Computed values

Within r²SCAN, CoNiAu2Sn8 (I4/mmm) is found to have an E$_{form}$ of 0.0 eV atom⁻¹. Pt$_{2}$PdCu$_{3}$ (P4/mmm) was studied in r²SCAN, where its E$_{form}$ equals -0.1 eV atom⁻¹. NaLi$_{2}$SbBr$_{6}$ (R-3) was studied in r²SCAN, where its E$_{form}$ equals -1.4 eV atom⁻¹. Within r2SCAN+D3(BJ), In4AlSb2P3 (Cm) is found to have an E$_{form}$ of -0.3 eV atom⁻¹. B$_{4}$NP$_{2}$As (R3m) was studied in HSE06, where its E$_{form}$ equals -0.2 eV atom⁻¹. VNiGa$_{2}$ (P4/mmm) was studied in GGA-PBEsol, where its E$_{form}$ equals -0.3 eV atom⁻¹. AuCu$_{2}$Zn (I-4m2) was studied in MACE-MPA-0 (machine-learned potential), where its E$_{form}$ equals -0.1 eV atom⁻¹. LuAlTa2O8 (Imm2) was studied in HSE06, where its E$_{form}$ equals -3.1 eV atom⁻¹.